| crystal | symmetry | case | method | remark | result |
|---|---|---|---|---|---|
| BaSr2Zn | C2/m | neutral O interstitial, 32-atom cell, from the pure elements | r2SCAN+D3(BJ)-ATM | - | ΔE_f -5.48 eV |
| monoclinic Cd3TeSe2 | C2 | - | DFT-PBEsol | - | ΔE_f -0.41 eV atom⁻¹ |
| rhombohedral Pt3Cu2 (0001) | R-3m | 10.8 Å thick | DFT-r2SCAN | - | average nearest-neighbor distance 2.634 Å; geometric slab thickness excluding atomic radii 8.473 Å; minimum distance between any two atoms 2.631 Å |
| tetragonal AuPb3 (101) | I-42m | 8.0 Å thick | DFT (LDA) | doubtful: it includes the strain energy of another functional's geometry | specific surface energy 0.58 J/m2 |
| orthorhombic Nb5Cr | Cmmm | neutral chromium antisite on the niobium site (Cr_Nb) (site 3 of 3), Cr-rich limit, 24-atom supercell | PET-OMat-S (machine-learned potential) | - | ΔE_f 0.45 eV |
| tetragonal Y4Rh3Pd | P4/mmm | substitutional iridium on the rhodium site (Ir_Rh) (site 3 of 3), 1-in-12 replacement | BEEF-vdW | - | energy of substitution -0.08 eV |
| monoclinic KTlO (010) | C2/m | 3.6 Å thick | DFT-r2SCAN | - | electron affinity (EA) 2.24 eV |
| tetragonal Sc5Pd4Au (101) | P4/mmm | 12.8 Å thick | vdW-DF2 | doubtful: it includes the strain energy of another functional's geometry | specific surface energy 1.31 J/m2 |